Crystal  Space group  Case  Functional  Remark  Result
Pb2O3  Cmcm  +2% uniaxial strain along [100], other dimensions held  PBEsol  doubtful  hole mass (harmonic mean over directions) 1.354 m_e
Sn7GeO8  Cm  -  LDA  doubtful: it relaxed to a cell whose proportions differ from the given one's by over 8%  hole mass (harmonic mean over directions) 0.914 m_e
YInGaN3  C2/m  at 12 GPa  PBEsol  -  hole mass (harmonic mean over directions) 0.611 m_e
ZrSn3S8  -  sheet, -1.2% biaxial strain in its plane  LDA  -  hole mass (harmonic mean over directions) 0.339 m_e
Zn2InGaO5  P6_3/mmc  +1.5% biaxial strain in the (0001) plane  PBE  doubtful  hole mass (harmonic mean over directions) 2.977 m_e
marcasite FeS2  Pnnm  -  PBEsol  doubtful  hole mass (harmonic mean over directions) 0.781 m_e
SnMgSeTe  P3m1  -  RPBE  -  hole mass (harmonic mean over directions) 0.348 m_e
Cd5ZnSSe5  Cm  -  PBE  -  hole mass (harmonic mean over directions) 0.198 m_e
Mg2ZnO3  P-6m2  +0.5% biaxial strain in the (0001) plane  LDA  -  hole mass (harmonic mean over directions) 1.642 m_e
HfSn2SiO8  Cmmm  +3% biaxial strain in the (001) plane  revPBE  -  hole mass (harmonic mean over directions) 1.977 m_e
ScGaN2  P3m1  +2% biaxial strain in the (11-20) plane  GLLB-SC  doubtful  hole mass (harmonic mean over directions) 0.995 m_e
PbFCl-type BaFI  -  -  mBJ  doubtful  hole mass (harmonic mean over directions) 1.166 m_e
MgZnHf2O6  Pmc2_1  -  LDA  -  hole mass (harmonic mean over directions) 1.028 m_e
MgCdZnO3  P3m1  -  PBE  doubtful  hole mass (harmonic mean over directions) 1.086 m_e
rhombohedral Al4C3  R-3m  -  r²SCAN  -  hole mass (harmonic mean over directions) 0.725 m_e
GeSi9  Cm  at 6 GPa  GFN1-xTB (tight binding)  -  hole mass (harmonic mean over directions) 0.281 m_e
WMo3S8  Imm2  +3.6% shear strain between [100] and [001]  GFN1-xTB (tight binding)  doubtful: it relaxed to a cell whose proportions differ from the given one's by over 8%  hole mass (harmonic mean over directions) 0.953 m_e; energy relative to the unstrained cell 4.315 meV/atom; shear stress 2.183 GPa
InGa2B2N5  I-4m2  -  LAK  -  hole mass (harmonic mean over directions) 0.510 m_e
Sn2ZrTiO6  P4mm  -  PBE  -  hole mass (harmonic mean over directions) 0.535 m_e
GeSi2O6  C2  -2.4% uniaxial strain along [100]  PBE+D3(BJ)  doubtful  hole mass (harmonic mean over directions) 3.491 m_e
La2ScInO6  P4/mmm  -  PBEsol  doubtful  hole mass (harmonic mean over directions) 0.922 m_e
chalcopyrite MgSiP2  I-42d  -1.6% uniaxial strain along [001]  SCAN  -  hole mass (harmonic mean over directions) 0.365 m_e; energy relative to the unstrained cell 0.687 meV/atom; uniaxial stress, positive in tension -0.640 GPa
SrHfS3  P4mm  -  r²SCAN  doubtful  hole mass (harmonic mean over directions) 0.795 m_e
CdHg2ZnS4  Amm2  -  PBEsol  doubtful: the gap is so narrow that the bands may be inverted  hole mass (harmonic mean over directions) 0.109 m_e